* atomic oxygen on a -4% strained Ag(111) surface: the mean of r²SCAN and BEEF-vdW ΔE_ads(O, θ = 1/4 ML) -0.158 eV, incremental adsorption energy of O from 1/4 to 1/2 ML coverage 0.826 eV, O adsorption energy (θ = 1/2 → 1 ML) 1.76 eV, work function change at 1/4 ML 1.65 eV, vertical vibrational frequency of oxygen at a coverage of 1/4 monolayer 398 cm^-1, swap energy of the two topmost layers of the oxygen-covered surface 0.00 eV/atom
* Si migration along O-Si⁴⁺-O at the Si(001)/SiO2 interface under +6.0% strain (model A, around site 31, Si-O-Si angles 161° and 148°): PET-MAD (a learned potential) formation energy referenced to the atom in crystalline Si 3.61 eV, ΔE of the hop -0.589 eV
* O/Sc(0001): r²SCAN (VASP) ΔE_ads(O, θ = 1/4 ML) -6.76 eV, incremental adsorption energy of O from 1/4 to 1/2 ML coverage -6.72 eV, work function change at 1/4 ML 0.03 eV, vertical vibrational frequency of oxygen at a coverage of 1/4 monolayer 284 cm^-1
* fluorine atom hopping along a 137° Si³⁺–O–Si³⁺ bridge at the boundary between (110) silicon and SiO2 (model D, bridge no. 13): PET-MAD (a learned potential) formation energy referenced to the atom in crystalline Si -1.41 eV, Em 1.96 eV
* hop of one oxygen atom along Pb–Si²⁺–CH2, where Pb substitutes for Si⁰ and CH2 for a bridging O, in model C of the Si(111)/SiO2 interface (entry 44, Si–Si distance of 2.29 Å and Si–O–Si bond angle of 139°): PET-MAD (a learned potential) ΔE of the hop -0.216 eV, Em 1.99 eV
* substitutional Ga on Si site 5 (6 Ti and 3 Si neighbors) in the film of the amorphous Ti0.50Si0.50/Si contact (sample 2): HSE06 with spin–orbit coupling dopant segregation energy referenced to the bulk -0.649 eV, change in electron barrier height (ΔΦB,n) 0.00729 eV
* a Σ7(123) grain boundary in Cu with Si in hole 1: PET-MAD (a learned potential) segregation energy per defect -0.2 eV, grain boundary formation energy 0.79 J/m^2, excess volume per unit grain boundary area 0.802 Å
* a Σ17(410) grain boundary in Mo with its tight atom taken out: PET-MAD (a learned potential) segregation energy per defect -2.53 eV, grain boundary formation energy 1.90 J/m^2, excess volume per unit grain boundary area 0.184 Å
* atomic oxygen on a +1% strained Os(0001) surface: PET-MAD (a learned potential) ΔE_ads(O, θ = 1/4 ML) -3.58 eV, incremental adsorption energy of O from 1/4 to 1/2 ML coverage -3.17 eV, O adsorption energy (θ = 1/2 → 1 ML) -2.55 eV, vertical vibrational frequency of oxygen at a coverage of 1/4 monolayer 511 cm^-1
* substitutional B on Si site 4 (1 Ni and 4 Si neighbors) in layer 3 of the a-Ni0.50Si0.50/Si interface (sample 1): r²SCAN (VASP, relaxed) dopant segregation energy referenced to the bulk -0.162 eV, change in electron barrier height (ΔΦB,n) 0.340 eV, change in volume relative to the undoped structure -10.7 Å³
* Σ11(113) Co GB co-doped with Si at the small-volume substitutional site and N at interstitial position 1: PET-OMATPES (a learned potential) segregation energy per defect -0.0434 eV, grain boundary formation energy 0.445 J/m^2, excess volume per unit grain boundary area 1.41 Å
* O2 on Zn_ML/Ru(0001) (θO = 1/4 ML): PET-MAD (a learned potential) activation energy for O2 dissociation 0.00 eV, E_ads(O2, dissociative) -5.04 eV
* BF insertion step at the H3Si–NH2 bond: CCSD(T) at the basis limit prereactive complex binding energy 1.95 kJ/mol, ΔE‡ for insertion 29.37 kJ/mol, reaction energy E_rxn -253.77 kJ/mol
* As for Ge in the film (site 24, with 7 Ti as neighbours) at a contact of amorphous Ti0.50(Si,Ge)0.50 on Si0.5Ge0.5, wide sample 6: a tunnelling model on r²SCAN (VASP, relaxed, force limit: 0.01) log₁₀(ρc in Ω·cm²) -8.86
* Sn for Si in the film (site 1, with 1 Ti and 3 Si as neighbours) at a contact of amorphous Ti0.50Si0.50 on Si, sample 10: r²SCAN (VASP, relaxed) dopant segregation energy referenced to the bulk -0.246 eV, change in electron barrier height (ΔΦB,n) -0.0159 eV, change in volume relative to the undoped structure 7.18 Å³
* substitutional As on Si site 2 (2 Ti and 2 Si neighbors) in layer 1 of the a-Ti0.50Si0.50/Si interface (sample 10): HSE06 with spin–orbit coupling dopant segregation energy referenced to the bulk -1.16 eV, change in electron barrier height (ΔΦB,n) -0.068 eV